Calculations on SrSbO2Cl (No. 63) with PBEsol0 yield a calculated band gap of 4.83 eV. Calculations on Mo2ZrC (No. 65) with HSEsol yield a density of states within about 0.2 eV of the Fermi level of 0.555 states/eV per atom and a mean Fermi velocity of 3.873 10⁵ m/s. Calculations on TaZrAg (No. 67) with r2SCAN yield a density of states within about 0.2 eV of the Fermi level of 0.880 states/eV per atom, a shear modulus (Hill average) of 25.87 GPa, a Young's modulus (Hill average) of 72.41 GPa, a Drude plasma energy (mean over directions) of 4.420 eV, a resistivity times mean free path, ρλ (mean over directions) of 11.41 10⁻¹⁶ Ω m² and a Poisson's ratio (Hill average) of 0.399. With optPBE-vdW, we obtain for Rb5HBr3F (Cm) an energy of formation of -1.82 eV per atom. With r2SCAN, we obtain for WV2Ta3 (No. 65) a lowest optical phonon at the zone centre (negative if imaginary) of 105.7 cm⁻¹. With PET-OMat-S (machine-learned potential), we obtain for ZnRu3 (No. 139) an elastic constant C44 of 102.7 GPa, a Poisson's ratio (Hill average) of 0.375, a longitudinal speed of sound in a polycrystal of 5.364 km/s, a transverse speed of sound in a polycrystal of 2.401 km/s and an elastic Debye temperature of 335.8 K. With SevenNet-l3i5 (machine-learned potential), we obtain for InHg2CuSe4 (No. 82) a bulk modulus of 48 GPa. Calculations on Rb4H4TeSSe2 (Cm) with PET-OMat-S+D3(BJ) (machine-learned potential) yield an energy of formation of -0.71 eV per atom. Calculations on Ge2STe (No. 8) (+1% (100) biaxial strain) with PBEsol yield a calculated band gap of 0.37 eV. With PET-OMAD-S (machine-learned potential), we obtain for In2SnPb (I-4m2) (+2% uniaxial strain along [010]) (remark: doubtful: it relaxed to a cell whose proportions differ from the given one's by over 8%) a volume of 27.2 Å³ per atom. Calculations on Cu2HgSiSTe3 (Cm) with HSE06 yield a calculated band gap of 0.92 eV. Calculations on BaNaSeF (No. 129) with PET-MAD-S 1.6 (machine-learned potential) yield a volume of 24.4 Å³ per atom. Calculations on Ag2CuPt (No. 99) with EAM (force field) (remark: doubtful: it relaxed to a cell whose proportions differ from the given one's by over 8%) yield a volume of 15.0 Å³ per atom. Calculations on NiPt2Ge (No. 69) with SG4 (remark: doubtful: the average over energy may be far from the value at the Fermi level itself, and can even change the other way) yield a density of states within about 0.2 eV of the Fermi level of 0.392 states/eV per atom. Calculations on AuCoSr2P (No. 123) with PBEsol yield a lowest optical phonon at the zone centre (negative if imaginary) of -49.53 cm⁻¹. With r2SCAN, we obtain for Co2AgAl (P3m1) (+2% uniaxial strain along [1-100], other dimensions held) a density of states within about 0.2 eV of the Fermi level of 0.447 states/eV per atom, a mean Fermi velocity of 4.181 10⁵ m/s, a spin polarisation near the Fermi level of -37.97 %, a largest spin moment on one atom of 2.096 μB, an energy relative to the unstrained cell of 3.522 meV/atom and a uniaxial stress, positive in tension of 4.228 GPa. With AM05, we obtain for Cu2STe (No. 160) a density of states within about 0.2 eV of the Fermi level of 0.724 states/eV per atom. Calculations on ZnAgGaPt (No. 99) with HSE06 yield a volume of 16.3 Å³ per atom. Calculations on rubidium cyanamide (Rb2CN2) (No. 12) with PBEsol yield an elastic Debye temperature of 212.9 K. With MACE-MPA-0 (machine-learned potential), we obtain for cesium metaniobate (CsNbO3) (No. 99) an elastic constant C44 of 21.60 GPa, a Poisson's ratio (Hill average) of 0.346, a longitudinal speed of sound in a polycrystal of 4.203 km/s, a transverse speed of sound in a polycrystal of 2.041 km/s and an elastic Debye temperature of 254.7 K. Calculations on AuYC2 (No. 38) with PBEsol (remark: doubtful: it relaxed to a cell whose proportions differ from the given one's by over 8%) yield an energy of formation of 0.21 eV per atom. Calculations on Hg2Zn3Te5 (No. 160) (constrained to the Cd3Hg2Te5 lattice) with LDA yield a calculated band gap of 0.00 eV. Calculations on AlFeCuMo (No. 99) with HSE06 (remark: doubtful: it includes the strain energy of another functional's geometry) yield an energy of formation of 0.25 eV per atom. Calculations on CdMgRb2F6 (No. 225) (+2.25% biaxial (001) strain at constant perpendicular cell length) with HSE06 yield a calculated band gap of 7.15 eV. With HSE06, we obtain for MgCdTeS (Pm) (+1.8% shear strain between [001] and [010]) (remark: without LO-TO splitting) a top optical phonon of 331 cm⁻¹. With r2SCAN, we obtain for Cs2PbBr4 (C2/m) (+1% biaxial strain in the (010) plane) a volume of 40.9 Å³ per atom. With r2SCAN, we obtain for AgPt4Sr (No. 216) a volume of 18.5 Å³ per atom. Calculations on SnCu4Zr (No. 216) with r2SCAN (remark: without LO-TO splitting) yield a top optical phonon of 288 cm⁻¹. Calculations on In2YLaS6 (No. 31) with r2SCAN (remark: doubtful: the cell and its end members may not have kept one structure) yield an energy of mixing from YInS3 and LaInS3 in the Pnma structure of 2.032 meV/atom. Calculations on TaFeTe3 (No. 11) with rVV10 yield a net moment of 0.38 μB per atom. Calculations on AlYLaCd (No. 216) with LDA yield a density of states within about 0.2 eV of the Fermi level of 0.926 states/eV per atom and a mean Fermi velocity of 2.619 10⁵ m/s. With r2SCAN, we obtain for Ni2PdHfGe2 (No. 99) (+3% (001) biaxial strain) a lattice constant a of 3.874 Å, a lattice constant c of 5.991 Å, a density of 10.11 g/cm³, a mean distance to the nearest neighbour of 2.451 Å, a shortest distance from Pd to its first shell of neighbours of 2.502 Å and a longest distance from Pd to its first shell of neighbours of 3.367 Å.